Compound	Symmetry	Case	Functional	Remark	Result
bare Ru(0001)	-	reaction Ta(NMe2)5 → Ta(NMe2)4* + NMe2* (Ta(NMe2)5 = pentakis(dimethylamido)tantalum) at a full inhibitor layer of (dimethylamino)trimethylsilane (bound by SiMe3(NMe2) → SiC5H14N* + ½ H2; 1.9 per nm²), 1.57 nm² cell	r2SCAN+rVV10	not checked against measurements; a product has no bond to the surface, and might desorb; the inhibitors move aside, over an unknown barrier	reaction energy (from the separated reactants to the adsorbed products) 0.47 eV
4H-SiC	P63mc	O substitutional on C (O_C), polytype 4H, h site of the C sublattice, defect charge +1, spin moment 1 μB, 1×10²⁰ defects per cm³, excluding scattering by free carriers	HSE06 (partly with r2SCAN force constants) + T-matrix and Boltzmann transport	the same calculation in r2SCAN missed its lab check on dopants that give free carriers; leaves out scattering by the defect's spin or reorientation; from a small supercell, whose images affect the defect strongly	mean phonon-defect scattering rate from the mass change alone (2 THz) 0.0014 ns⁻¹; mean phonon-defect scattering rate from the mass change alone (3 THz) 0.0073 ns⁻¹; mean phonon-defect scattering rate from the mass change alone (4 THz) 0.024 ns⁻¹; mean phonon-defect scattering rate from the mass change alone (6 THz) 0.13 ns⁻¹; mean phonon-defect scattering rate from the mass change alone (8 THz) 0.72 ns⁻¹; mean phonon-defect scattering rate from the mass change alone (12 THz) 0.85 ns⁻¹
bare (001)-oriented monoclinic WO3 surface	-	ordered monolayer of the amine C4H11N (R-NH2 → RNH2*, R = butyl), molecular coverage 1.84 nm⁻², 1 per periodic cell	optB88-vdW on rev-vdW-DF2 geometries	not checked against measurements	reaction energy per molecule (from the uncoated surface and the gas, negative if favourable) -1.98 eV
cubic GaAs	-	Ga vacancy defect (Vac_Ga), total magnetic moment 1 μB for q = -2 and 0 μB for q = -3	DD-r2SCAN	from an extrapolated curve; such values missed their lab check	relaxation energy (charge -2, from the geometry of charge -3) 0.15 eV; Huang Rhys factor (charge -2, from the geometry of charge -3) 12
underdense amorphous InGaZnO4 of density 5.24 g/cm³	-	In atom (neighbours O at 2.06, 2.10, 2.15 and 2.16 Å; nearest metal Zn at 2.91 Å; 1.86 Å from the defect) at an O vacancy holding one H (charge 0; as H on metal; the missing O was bonded to 1 In and 2 Zn; nearest metals Zn at 1.8 Å, In at 1.9 Å, Zn at 2.1 Å, Zn at 2.5 Å and Zn at 3.2 Å)	LAK on r2SCAN geometries	a learned potential made the glass; this form is never the stable one in HSE06	net s spin on the atom (in its PAW sphere) 0.032 electrons; net p spin on the atom (in its PAW sphere) 0.039 electrons; net d spin on the atom (in its PAW sphere) 0.018 electrons
electron-impact fragmentation of NbOCl gas into the cation NbCl⁺ and the atomic anion O⁻	-	-	CCSD(T)//ωB97X-D3(BJ)	not checked against measurements; some of this molecule's thresholds have a large triples correction	thermochemical threshold energy at 0 K 13.41 eV
SiH4 on the pristine trigonal α-quartz SiO2 (0001) surface closed by siloxane bridges	-	0.70 intact molecules per nm²	ωB97M-V//r2SCAN+rVV10	not checked against measurements	adsorption energy (negative if bound) -0.20 eV
clean Mo(110)	-	C atom (bonded to H, 2 C and Hf; C-C 1.41 to 1.42 Å, C-Hf 2.53 Å; one of 5 alike) of intact adsorbed HfCp2Me2, surface coverage 0.89 nm⁻²	r2SCAN ΔSCF on r2SCAN+rVV10 geometries	not checked against measurements; partly dissociated, with a bond stretched by over 18%; at best metastable, as a reacted form is lower	core-level C 1s binding-energy shift (relative to C bonded to H, 2 C and Hf in gaseous HfCp2Me2, after adding the adsorbate-free surface's work function) -0.53 eV; initial-state part of the C 1s shift (relative to C bonded to H, 2 C and Hf in gaseous HfCp2Me2, after adding the adsorbate-free surface's work function) 1.51 eV; final-state (screening) part of the C 1s shift (relative to C bonded to H, 2 C and Hf in gaseous HfCp2Me2, after adding the adsorbate-free surface's work function) -2.04 eV
Hf–Bi pair (neutral atoms, isolated)	-	lowest-lying state found, measured from the free-atom dissociation limit	scalar-relativistic LDA	not checked against measurements	interaction energy (1 Å apart) 342.4 eV; interaction energy (1.1 Å apart) 220.2 eV
the aqueous cleavage of the Hf-O bond of Hf(OH)3-OY(OH)2(H2O) (a cluster model of doped or mixed HfO2) by HF	-	3 further explicit waters, etchant at 1 mol/L, a path on which the metal first binds the new group	LC-ωPBE-D3(BJ)/SMD//B3LYP-D4	this method missed its lab check; the change with temperature is unreliable; the metal has fewer neighbors than in many solids, so may react far more easily than its film; the metal may hold too few waters; ωB97M-V's barriers on metals are below measured ones; forms with a further bridge, which can be much lower, were left out	log10 of the Eyring rate per bond in s⁻¹ (80 °C, 1 mol/L of etchant) 3.5
electron-impact cracking of CF2I2 gas to CF2I⁺ + I + 2e⁻	-	-	PBE0-D3(BJ)//ωB97X-D3(BJ)	-	thermochemical threshold energy at 0 K 10.09 eV
Al–N(CH3)2 bond scission in Al(N(CH3)2)2I* yielding Al(N(CH3)2)I* and N(CH3)2* on the Al/Sc-terminated Al3Sc(111) slab	-	-	r2SCAN+rVV10//rev-vdW-DF2	this method puts whole depositions too far uphill	reaction energy (each species adsorbed separately) 0.12 eV